According to optB88-vdW//r²SCAN+rVV10, the reaction Si-H* + SiH3Cl → Si-SiH2Cl* + H2 on Si(100)-(2×1), with one H on each dimer atom (1.18 nm² cell) (remark: r2SCAN+rVV10 missed its lab check on barriers) has a transition-state energy relative to the adsorbed state of 2.12 eV and an apparent activation energy relative to the separated reactants of 1.78 eV.
At the HSE06-D3(BJ)//r²SCAN+rVV10 level, the reaction Ru(tmm)(CO)3 → Ru(tmm)(CO)2* + CO (Ru(tmm)(CO)3 = tricarbonyl(trimethylenemethane)ruthenium) on α-cristobalite SiO2(101) surface with 4.9 Si-H groups per nm² (1.63 nm² cell) (remark: r2SCAN+rVV10 missed its lab check on barriers; a higher saddle may lie on the way) shows a transition-state energy relative to the adsorbed state of 1.88 eV and an apparent activation energy relative to the separated reactants of 1.38 eV.